With r2SCAN, we obtain for a Ga atom (bonded to 5 O; 3.85 Å from the defect) at interstitial H (charge -1; as H on metal; nearest metals Zn at 1.7 Å, Ga at 1.9 Å, In at 3.0 Å, In at 3.3 Å and Zn at 3.4 Å) in non-crystalline InGaZnO₄ (remark: not checked against measurements; a learned potential made the glass; usually not the lowest form at this charge; without the cell's charged background, about 0.2 eV higher per unit of positive charge; with the core hole its sign may differ) an initial-state Ga 1s binding-energy shift (relative to its element's mean in the defect-free film) of 0.04 eV and an initial-state Ga 1s binding-energy shift (relative to the same atom without the defect) of -0.04 eV.